low-density amorphous InGaZnO₄ (5.53 g/cm³), Ga atom (bonded to 4 O; 3.51 Å from the defect) at interstitial H (charge -1; as H on metal; nearest metals Zn at 1.6 Å, Ga at 2.0 Å, Zn at 3.0 Å, Zn at 3.1 Å and In at 3.2 Å); r²SCAN (remark: not checked against measurements; a learned potential made the glass; usually not the lowest form at this charge; without the cell's charged background, about 0.2 eV higher per unit of positive charge; with the core hole its sign may differ); initial-state gallium 1s core-electron binding energy minus its mean value in the film without defects: -0.48 eV; initial-state Ga 1s core-level binding energy shift relative to the same atom in the defect-free structure: -0.15 eV
the reaction HCN* → CN* + H* on N-terminated ε-TaN(10-11); r²SCAN+rVV10//rev-vdW-DF2 (remark: the same calculation in rev-vdW-DF2 missed its lab check); forward barrier Ea,fwd, referenced to the adsorbed reactant: 1.13 eV; apparent activation barrier, referenced to the gas-phase reactant: -2.52 eV
hydroxylated monoclinic HfO₂(001) surface bearing 7.6 bridging OH/nm², etch step HBr(g) → Br (on 1 Hf) + H (on 1 O) (HBr splitting its H-Br bond, starting over Hf and O), periodic surface cell, 1.06 nm² in area; r²SCAN+rVV10 (remark: not checked against measurements); energy change from the separated reactants to the product: -1.66 eV
third transition state in the aqueous cleavage of the Si-O bond of Si(OH)3-OH by HF with HCl, 3 further explicit waters, etchant at 1 mol/L, its parts already together, associative path; at this point: Si-O breaks; B3LYP-D4/C-PCM; silicon–oxygen separation along the bond to the leaving group: 2.220 angstrom; imaginary frequency (absolute value): 133 cm-1
amorphous SiO2 with 4.1 Si-CH3 per nm², etch step (*O)3Si(CH3) + HF(g) → (*O)3SiF + CH4(g) (HF replacing CH3), at the Si that starts bonded to O at 1.61, O at 1.64, O at 1.66 and C at 1.84 Å, whose 1.84 Å bond breaks, 1.45 nm² cell; r²SCAN+rVV10 (remark: may include the release of crowding strain; one patch of a glass that a learned potential made; one site of one small amorphous model); length of the new silicon–fluorine bond in the reaction product: 1.58 angstrom
W_2 on bare Ge(100)-p(2×2) featuring buckled surface dimers, no passivation, lowest-energy configuration found, surface reaction allowed; r²SCAN+rVV10 (remark: this method missed its lab check; may include a change of the surface itself; an atom lies within the surface; it reacts with the surface, and a lower structure may well be missing); Eb = [n E_adatom/slab − E_cluster/slab − (n − 1) E_slab]/n: 0.28 eV; E/atom above the bulk metal: 2.60 eV; cohesive energy per atom of the adsorbed cluster, including its bonding to the surface, vs. free atoms (positive = bound): 5.75 eV
Rh atom inserted into amorphous HfO₂, charge state 0, averaged over cells; DD-PBE0 on r²SCAN geometries (remark: not checked against measurements; a learned potential made the glass); diffusion barrier for 10 Å of travel starting at the global-minimum site: 2.42 eV
isolated neutral W–Bi diatomic system, Bi → W (at rest), vs. E_lab, classical scattering on the repulsive part of V(r), lowest state found; scalar-relativistic r²SCAN (remark: not checked against measurements); Sn(E = 214 eV): 653 eV Å²; Sn(E = 641 eV): 1270 eV Å²; Sn(E = 2137 eV): 2480 eV Å²; Sn(E = 6410 eV): 4310 eV Å²
interstitial O in a stack of amorphous HfO2 between W(110) electrodes, 3.4 Å inside the electrode from interface 1, 8.8×10¹³ per cm²; LAK (remark: one site in one model); net atomic charge of O from Bader analysis: -1.38 e
gas-phase reaction AlEt3(CO) → AlEt3 + CO; PBE0-D3(BJ) (remark: this method missed its lab check); DH_298 (bond dissociation enthalpy): 39.5 kJ/mol; ΔS_rxn at 298 K and 1 bar: 138 J/(mol K)
electron-impact cracking of ReOF₂ gas to ReF₂⁺ + O + 2e⁻; CCSD(T)//ωB97X-D3(BJ) (remark: not checked against measurements; some of this molecule's thresholds have a large triples correction); thermodynamic threshold energy at 0 K: 15.96 eV
amorphous mixed oxide of indium, gallium and zinc in the atomic proportions 5:1:3, In atom (bonded to 4 O; 3.60 Å from the defect) at an O vacancy holding one H (charge +1; as H on metal; the missing O was bonded to 1 Ga and 2 Zn; nearest metals Ga at 1.8 Å, Zn at 2.0 Å, Zn at 2.3 Å, Zn at 2.9 Å and Zn at 3.2 Å); r²SCAN (remark: not checked against measurements; a learned potential made the glass; without the cell's charged background, about 0.2 eV higher per unit of positive charge; with the core hole its sign may differ); initial-state indium 1s core-electron binding energy minus its mean value in the film without defects: 0.37 eV; initial-state In 1s core-level binding energy shift relative to the same atom in the defect-free structure: 0.06 eV
gaseous MoMeCl5, name: pentachloro(methyl)molybdenum; r²SCAN-D4//ωB97X-D3(BJ) (remark: not checked against measurements); VIE: 9.51 eV; adiabatic IE with rearrangement upon ionization: 6.98 eV; electron affinity at the fixed neutral geometry: 3.61 eV; electron affinity E(optimized neutral) − E(optimized anion): 3.97 eV; first VDE of the corresponding monoanion: 3.98 eV
gaseous Mg(nPr)2; PBE0-D3(BJ); molecular dipole moment: 0.34 D; E_HOMO: -5.85 eV; theoretical H-L gap: 5.33 eV; zero-point energy (ZPE): 482.8 kJ/mol; entropy at 298 K and standard pressure: 425 J/(mol K); harmonic frequency of the mode with the highest IR intensity: 3003 cm-1
monoclinic As2Se3 (space group P21/c), interstitial Cu; r²SCAN+rVV10 with HSE06 band edges (remark: a lower state may be missing; less sure for a partly filled d or f shell); (-1/+1) thermodynamic transition level above the valence band edge: 1.61 eV; (-1/+1) thermodynamic transition level below the conduction band edge: 0.39 eV
OH on F-precovered Ir(111) (11.6 F/nm²), slab area 1.03 × 10⁻¹⁴ cm² per cell; optB88-vdW//rev-vdW-DF2 (remark: the same calculation in rev-vdW-DF2 missed its lab check on clean surfaces); ΔEf [H₂O(g)/H₂(g) reference]: -0.28 eV; ΔE_ads relative to the clean surface (positive = weaker adsorption): -0.45 eV
Mo(110) (clean surface), reaction [C2H5O]* + Ru(EtCp)2 → EtCp* + [C2H5O]Ru(EtCp) (Ru(EtCp)2 = bis(ethylcyclopentadienyl)ruthenium) at a full inhibitor layer of ethanol (bound by EtOH → C2H5O* + ½ H2; 5.9 per nm²), less one molecule per cell,, 1.54 nm² of surface per supercell; rev-vdW-DF2//r²SCAN+rVV10 (remark: not checked against measurements; a lower path may exist; from a constrained structure, not a true saddle; the reference layer relaxed to a lower form); transition-state energy referenced to the reactants at infinite separation: 3.94 eV; barrier height measured from the adsorbed state: 4.52 eV
CoO(100) at zero adsorbate coverage, ligand transfer O* + SF4 → O-SF3* + F*, which hands F to a top Co atom (originally bonded to 5 O), periodic surface cell, 1.42 nm² in area; rev-vdW-DF2//r²SCAN+rVV10 (remark: not checked against measurements; a higher saddle may lie on the way); energy of the TS referenced to the separated reactants: -0.82 eV; energy barrier for the back reaction: 0.44 eV
rebonded SB steps on clean Si(001)-(2×1), reaction SiH4(g) → SiH3* + H* (dissociative adsorption) at two neighbouring rebonded atoms at a step's foot (bare Si and bare Si), slab model with a 4.73 nm² lateral cell; r²SCAN+rVV10 (remark: a structure isn't fully relaxed; the steps were kept buckled, though a level form with spins is lower in some methods); change in zero-point energy from the separated reactants to the product: 0.07 eV
amorphous mixed oxide of indium, gallium and zinc in the atomic proportions 1:3:2, O atom (neighbours Ga at 1.86 Å (which has 3 O), Ga at 1.89 Å (4 O), In at 2.24 Å (5 O); 3.12 Å from the defect) at an O vacancy (charge +1; the missing O was bonded to 1 In, 1 Ga and 1 Zn; nearest metals Ga at 1.7 Å, Zn at 2.0 Å, In at 2.5 Å, Ga at 3.1 Å and In at 3.5 Å); r²SCAN (remark: a learned potential made the glass; this form is never the stable one in HSE06); site-projected s spin magnetisation (PAW sphere): 0.006 electrons; p component of the local spin magnetization in the PAW sphere: 0.071 electrons
bare C54-TiSi2(001), O atom (in O4Ru; bonded to Ru, and to Si and Ti of the surface; one of 4 alike) of reacted RuO4 (split into O3Ru (on Si and Ti) and O (on Si and Ti)), coverage 0.64 per nm²; PBEsol ΔSCF on r²SCAN+rVV10 geometries (remark: not checked against measurements; the thin slab distorts; the surface is metastable, as it has a lower form; other products may be lower); O 1s core-electron binding energy shift (ΔCEBE) relative to O bound to Ru in an isolated RuO₄ molecule once the adsorbate-free substrate's work function is added: -4.87 eV
amorphous Si3N4 with 4.3 NH2 and 4.3 NH per nm², etch step (*N)2SiF2 + HF(g) → (*N)SiF3 + *NH (HF breaking the Si-N back bond, with a neighbouring group of the surface as the proton's relay; once the site has reacted with 1 HF; the site also has a dative bond to *NH), at the Si that starts bonded to F at 1.64, F at 1.68, N at 1.86, N at 1.96 and N at 1.97 Å, whose 1.86 Å bond breaks, 1.16 nm² cell; RPBE//r²SCAN+rVV10 (remark: r2SCAN+rVV10 missed its lab check on barriers; its edge-sharing tetrahedra may be unusually reactive; one patch of a glass that a learned potential made; one site of one small amorphous model; other bonds change too; the surface is metastable, as it has a lower form); energy barrier for the reverse reaction: 4.11 eV
gas-phase reaction WOCl4(OMe2) → WOCl4 + Me2O; PBE0-D3(BJ) (remark: this method missed its lab check); DH_298 (bond dissociation enthalpy): 59.5 kJ/mol; ΔS_rxn at 298 K and 1 bar: 156 J/(mol K)
CH₃OH* dissociation into CH₃* and OH* on the Al/Sc-terminated Al₃Sc(111) surface; r²SCAN+rVV10//rev-vdW-DF2 (remark: the same calculation in rev-vdW-DF2 missed its lab check); forward barrier Ea,fwd, referenced to the adsorbed reactant: 1.13 eV; apparent activation barrier, referenced to the gas-phase reactant: 0.15 eV